According to r²SCAN with hybrid band edges, the WSe$_{2}$ monolayer/amorphous Ga$_{2}$Si$_{2}$O$_{7}$ interface (remark: a learned potential made the glass; this method failed its lab check) has a conduction band offset (Ga$_{2}$Si$_{2}$O$_{7}$ minus WSe$_{2}$) of 0.275 eV and a valence band offset (barrier for holes from WSe$_{2}$ into Ga$_{2}$Si$_{2}$O$_{7}$) of 4.80 eV. At the r²SCAN+rVV10 with HSE06 band edges level, a cubic MgPd(110) contact to SnSe(010) [Cmcm] (remark: this method failed a lab check: a barrier's change between two metals on one substrate) shows an n-SBH of 0.06 eV and a p-SBH of 0.43 eV. According to r²SCAN with HSE06 band edges, the NbGe$_{2}$/AlGaAs$_{2}$(001) contact (remark: this method failed a lab check: a barrier's change between two contacts on one III–V crystal; this method failed a lab check: a barrier's change between two nitrides or other such compounds on Si or Ge) has an n-SBH of 1.07 eV and a p-SBH of 0.67 eV. According to r²SCAN+rVV10 with HSE06 band edges, SrSnO$_{3}$(001) with a Pd(001) overlayer has an n-SBH of 0.78 eV. According to r²SCAN with hybrid band edges, amorphous Nb0.7Si0.3O2.35 on GaN (remark: a learned potential made the glass; this method failed a lab check: barrier for electrons) has a conduction band offset (Nb$_{0.7}$Si$_{0.3}$O$_{2.35}$ minus GaN) of 1.079 eV. According to r²SCAN+rVV10 with HSE06 band edges, a fcc Pb(100) contact to hexagonal BN(0001) (remark: this method failed a lab check: a barrier's change between two metals on one substrate) has an n-SBH of 2.35 eV and a p-SBH of 3.17 eV. At the r²SCAN+rVV10 with HSE06 band edges level, a tetragonal TiAl$_{3}$(001) contact to tetragonal MgSiAs$_{2}$(101) (remark: this method failed a lab check: a barrier's change between two metals on one substrate) shows an n-SBH of 0.79 eV and a p-SBH of 0.97 eV. At the r²SCAN+rVV10 with HSE06 band edges level, an antiperovskite Ti$_{3}$AlC(111) contact to α-Cr$_{2}$O$_{3}$(0001) (remark: this method failed a lab check: a barrier's change between two metals on one substrate) shows an n-SBH of 1.28 eV and a p-SBH of 3.26 eV. At the r²SCAN with HSE06 band edges level, ErAu on 4H-SiC(0001) (remark: this method failed its lab check; 4f levels left out) shows an n-SBH of 1.45 eV and a p-SBH of 1.68 eV. At the r²SCAN with HSE06 band edges level, the ZrAs/AlGaN$_{2}$(10-10) contact (remark: this method failed its lab check) shows an n-SBH of 0.77 eV and a p-SBH of 3.41 eV. At the r²SCAN+rVV10 with HSE06 band edges level, a δ-Ni$_{2}$Si(101) contact to tetragonal GeO$_{2}$(100) (remark: this method failed a lab check: a barrier's change between two metals on one substrate) shows an n-SBH of -0.06 eV and a p-SBH of 3.81 eV. At the hybrid DFT (HSE06) level, C occupying the Si site at the junction of C49 TiSi$_{2}$(131) with Si(111) (1.3×10¹⁴ per cm²) (remark: another sort of site lies lower; an idealized interface; the same calculation in r2SCAN failed its lab check) shows an n-type SBH of 0.84 eV and a Φ$_{Bp}$ of 0.31 eV. According to hybrid DFT (HSE06), W in place of Ni at the interface of NiSi(010) on Si(001) (1.69×10¹⁴ per cm²) (remark: an idealized interface; the same calculation in r2SCAN failed its lab check) has an n-type SBH of 0.76 eV and a Φ$_{Bp}$ of 0.39 eV. At the r²SCAN+rVV10 with HSE06 band edges level, a NaCl-type TbTe(100) contact to SiO$_{2}$(001) [P4$_{1}$2$_{1}$2] (remark: this method failed a lab check: a barrier's change between two metals on one substrate; 4f levels left out) shows an n-SBH of 2.63 eV and a p-SBH of 4.93 eV. According to r²SCAN with hybrid band edges, the GaN/amorphous Hf$_{0.5}$Si$_{0.5}$O$_{1.71}$N$_{0.19}$ interface (remark: a learned potential made the glass; this method failed a lab check: barrier for electrons) has a conduction band offset (Hf$_{0.5}$Si$_{0.5}$O$_{1.71}$N$_{0.19}$ minus GaN) of 2.50 eV. According to r²SCAN with HSE06 band edges, the CuTe/Si(111) contact (remark: this method failed its lab check) has an n-SBH of 0.44 eV and a p-SBH of 0.68 eV. According to r²SCAN with hybrid band edges, the GaN/amorphous Y$_{0.6}$Be$_{0.4}$O$_{1.3}$ interface (remark: a learned potential made the glass; this method failed a lab check: barrier for electrons) has a conduction band offset (Y$_{0.6}$Be$_{0.4}$O$_{1.3}$ minus GaN) of 1.764 eV. At the r²SCAN+rVV10 with HSE06 band edges level, a cubic TaC(100) contact to ferroelectric orthorhombic ZrO$_{2}$(100) (remark: this method failed a lab check: a barrier's change between two metals on one substrate) shows an n-SBH of 1.34 eV and a p-SBH of 4.16 eV. At the r²SCAN with HSE06 band edges level, the NiAs$_{2}$/ZnO(000-1) contact (remark: this method failed its lab check) shows an n-SBH of 0.27 eV and a p-SBH of 2.23 eV. At the r²SCAN with HSE06 band edges level, the MgLa/diamond(100) contact (remark: this method failed its lab check) shows an n-SBH of 4.17 eV and a p-SBH of 1.12 eV. According to r²SCAN with hybrid band edges, the GaAs/amorphous Si$_{0.7}$Hf$_{0.3}$O$_{2}$ interface (remark: a learned potential made the glass; this method failed its lab check) has a conduction band offset (Si$_{0.7}$Hf$_{0.3}$O$_{2}$ minus GaAs) of 3.045 eV and a valence band offset (barrier for holes from GaAs into Si$_{0.7}$Hf$_{0.3}$O$_{2}$) of 4.17 eV. According to r²SCAN with HSE06 band edges, the BePd/Si(110) contact (remark: this method failed its lab check) has an n-SBH of 0.51 eV and a p-SBH of 0.61 eV. According to r²SCAN+rVV10 with HSE06 band edges, a cubic RuAl(110) contact to orthorhombic Ag$_{2}$O$_{3}$(010) (remark: this method failed a lab check: a barrier's change between two metals on one substrate) has an n-SBH of 0.26 eV and a p-SBH of 1.44 eV. According to r²SCAN with HSE06 band edges, PdGe on AlGaSb2(110) (remark: this method failed a lab check: a barrier's change between two contacts on one III–V crystal; this method failed a lab check: a barrier's change between two nitrides or other such compounds on Si or Ge) has an n-SBH of 0.54 eV and a p-SBH of 0.31 eV.